Computed values

scission of surface-bound B2 to 2 surface-bound B atoms on the Ni/Si termination of NiSi(111)
functional: optB88-vdW//rev-vdW-DF2
remark: not checked against measurements
reaction energy relative to isolated adsorbed species, without coadsorbate interactions: -0.57 eV

elementary step *MoN → *Mo + *N on Mo(111)
functional: r2SCAN+rVV10//rev-vdW-DF2
remark: this method puts whole depositions too far uphill
reaction energy relative to isolated adsorbed species, without coadsorbate interactions: -0.26 eV

dissociation of adsorbed CF₃CHO into adsorbed CF₃CO and H on Ru(0001)
functional: rev-vdW-DF2
remark: not checked against measurements
reaction energy relative to isolated adsorbed species, without coadsorbate interactions: -0.34 eV

the reaction CH3CO* → CH2CO* + H* on Rh(111)
functional: RPBE//rev-vdW-DF2
remark: not checked against measurements
reaction energy relative to isolated adsorbed species, without coadsorbate interactions: 0.43 eV

reaction Al(CH3CH(CH2)CH3)(N(CH3)2)* → Al(CH3CH(CH2)CH3)* + N(CH3)2* on Al-terminated Al3Ti(110)
functional: rev-vdW-DF2
remark: this method puts whole depositions too far uphill
reaction energy relative to isolated adsorbed species, without coadsorbate interactions: 0.25 eV

dissociation of adsorbed CH₂OH into adsorbed CHOH and H on Pt(111)
functional: optB88-vdW//rev-vdW-DF2
remark: not checked against measurements
reaction energy relative to isolated adsorbed species, without coadsorbate interactions: -0.14 eV

Si(100)-(2×1), with one H on each dimer atom, reaction Si-H* + Hf(MeCp)2Me(OMe) → Si-OMe* + HfH(MeCp)2Me (Hf(MeCp)2Me(OMe) = methoxo(methyl)bis(methylcyclopentadienyl)hafnium), 1.18 nm² cell
functional: r2SCAN+rVV10
remark: not checked against measurements
net reaction energy with reactants and products at infinite separation: 0.68 eV

OH-terminated amorphous SiO₂ (4.1 OH nm⁻²), reaction O-H* + HfCpCl3 → O-HfCl3* + CpH (HfCpCl3 = trichloro(cyclopentadienyl)hafnium) at a full inhibitor layer of bis(dimethylamino)dimethylsilane (bound by SiMe2(NMe2)2 + H* → SiC4H12N* + C2H7N; 2.1 per nm²), slab cell with a surface area of 1.45 nm²
functional: HSE06-D3(BJ)//r2SCAN+rVV10
remark: not checked against measurements; one patch of a glass that a learned potential made; the slab has a lower form
reaction energy with the products still adsorbed, referenced to the separated reactants: 0.28 eV

BHOH* fragmentation step giving BH* + OH* on an W(110) slab
functional: rev-vdW-DF2
remark: not checked against measurements
reaction energy relative to isolated adsorbed species, without coadsorbate interactions: -0.10 eV

reaction Ti(CH3CH(CH3)O)3(NH)* + H* → Ti(CH3CH(CH3)O)2(NH)* + CH3CH(CH3)OH* on N/Ti-terminated TiN(100)
functional: RPBE//rev-vdW-DF2
remark: this method puts whole depositions too far uphill
reaction energy relative to isolated adsorbed species, without coadsorbate interactions: 0.50 eV

the reaction Mo(NH2)I3* → Mo(HI)(NH)I2* on Mo/N-terminated β-Mo2N(001)
functional: RPBE//rev-vdW-DF2
remark: this method puts whole depositions too far uphill; the program warned about an electronic state; close to its periodic image, so may depend on the cell's size; a bond is so stretched that an adsorbate may be little more than its pieces
reaction energy relative to isolated adsorbed species, without coadsorbate interactions: 1.93 eV

surface reaction CH₂NH₂* → CHNH₂* + H* on the Si-terminated IrSi(011) surface (axes b < a < c)
functional: r2SCAN+rVV10//rev-vdW-DF2
remark: not checked against measurements
reaction energy relative to isolated adsorbed species, without coadsorbate interactions: 0.16 eV

elementary step SiCl₂* + * → SiCl* + Cl* on tetragonal WSi₂(112) with Si termination
functional: rev-vdW-DF2
remark: not checked against measurements
reaction energy relative to isolated adsorbed species, without coadsorbate interactions: -0.26 eV

dissociation of adsorbed CHC(CF₂)O into adsorbed CHC(CF)O and F on Cu(111)
functional: r2SCAN+rVV10//rev-vdW-DF2
remark: not checked against measurements
reaction energy relative to isolated adsorbed species, without coadsorbate interactions: -0.27 eV

reaction Ni(iPr-dad)2* → Ni(CH3CH(CH3)NCHCHNC(CH3)CH3)(iPr-dad)* + H* on Al/Ni-terminated NiAl(110), iPr-dad: 1,4-diisopropyl-1,4-diazabutadiene
functional: rev-vdW-DF2
remark: this method puts whole depositions too far uphill
reaction energy relative to isolated adsorbed species, without coadsorbate interactions: -1.08 eV

OH-terminated amorphous HfO₂ (6.7 OH nm⁻²), reaction CH3O3S* + H2O → MeSO3H + OH* at a full inhibitor layer of methanesulfonic acid (bound by MeSO3H + OH* → CH3SO3* + H2O; 4.2 per nm²), slab cell with a surface area of 1.19 nm²
functional: r2SCAN+rVV10
remark: this method missed its lab check on layers' densities and losses; one patch of a glass that a learned potential made
net reaction energy with reactants and products at infinite separation: 0.98 eV

otherwise H-covered Ge(001)-2×1, reaction SiH2Cl* + H* → SiH2* + HCl(g) (elimination from an adsorbed fragment; the group's Cl leaves with the other site's H) at neighbouring atoms of two dimers in one row (Ge-SiH2Cl and Ge-H), 2.56 nm² cell
functional: HSE06-D3(BJ)//r2SCAN+rVV10
remark: not checked against measurements
reaction energy to separated products at the most favorable site found: 1.89 eV

otherwise unpassivated Al₀.₂₅Ga₀.₇₅N(101̄0) surface, reaction CH3* + H* → CH4(g) (recombinative desorption) at two bonded surface atoms (Ga-CH3 and N-H), lateral cell area of 1.29 nm²
functional: r2SCAN+rVV10
remark: not checked against measurements; one random arrangement of the alloy
reaction energy including product desorption: 1.69 eV
reaction energy to the adsorbed products, before desorption: 1.42 eV
ΔE_des of the gaseous product: 0.27 eV

CHNH₂(ads) → CNH₂(ads) + H(ads) on Si-terminated Mo₃Si(110)
functional: optB88-vdW//rev-vdW-DF2
remark: not checked against measurements
reaction energy relative to isolated adsorbed species, without coadsorbate interactions: 0.65 eV

reaction (Cp)* → cyclo[CCHCHCHCH]* + H* on Si-terminated C54-TiSi2(111)
functional: rev-vdW-DF2
remark: not checked against measurements; the surface itself rearranges
reaction energy relative to isolated adsorbed species, without coadsorbate interactions: 0.05 eV

amorphous Si3N4 with 4.3 NH2 and 4.3 NH per nm², reaction N-H* + Hf(OtBu)4 → N-Hf(OtBu)3* + tBuOH (Hf(OtBu)4 = tetrakis(tert-butoxo)hafnium) at a full inhibitor layer of acetic acid (bound by AcOH + NH2* → C2H3O2* + NH3; 4.3 per nm²), 1.16 nm² cell
functional: ωB97M-V//r2SCAN+rVV10
remark: not checked against measurements; its edge-sharing tetrahedra may be unusually reactive; one patch of a glass that a learned potential made; the slab has a lower form
net reaction energy with reactants and products at infinite separation: 0.87 eV

otherwise uncovered Si₀.₅Ge₀.₅(001)-2×1, commensurate with the silicon lattice at −2.0% strain, reaction SiHCl2* → SiCl2* + H* (decomposition of an adsorbed fragment; the group's H moves to a surface Si atom that is three or more bonds from its site, and its Si atom bonds to a surface Ge atom that is two bonds from its site) at the two atoms of one dimer (Si-SiHCl2 and Si-H), lateral cell area of 2.36 nm²
functional: r2SCAN+rVV10
remark: not checked against measurements; one random arrangement of the alloy; the reference surface relaxed to a lower form
reaction energy: -0.52 eV

Al(CH₃)₂Cl* + TiCl₄* -> Al(CH₃)₂Cl₂* + TiCl₃* on γ-TiAl(110) with Al termination
functional: r2SCAN+rVV10//rev-vdW-DF2
remark: this method puts whole depositions too far uphill; the energy of spin polarization is rev-vdW-DF2's; the slab's lower magnetic state isn't used
reaction energy relative to isolated adsorbed species, without coadsorbate interactions: 0.67 eV

the reaction Al(Cp)* → Al* + (Cp)* on Al-terminated Al3Ta(110)
functional: r2SCAN+rVV10//rev-vdW-DF2
remark: this method puts whole depositions too far uphill
reaction energy relative to isolated adsorbed species, without coadsorbate interactions: -0.07 eV